crystal	case	theory	remark	E<sub>FS</sub>^seg, bulk TiSi<sub>2</sub> interstitial site to AlN fracture surface (negative if bound) [eV]
interstitial B at the coincidence interface of C54 TiSi2(001) with N-terminated wurtzite AlN(000-1)	one solute per 0.79 nm² of interface, 4:9 surface-cell match, rotation angle 0.1°, AlN under 2.5% and 1.9% in-plane strain, a shortest, c longest	r2SCAN	not checked against measurements; an idealized interface, with no sites tried inside the AlN; the fracture surfaces are metastable; may not be fully relaxed; the conductor would break within itself first; includes a transfer of charge that parted faces wouldn't have	-3.84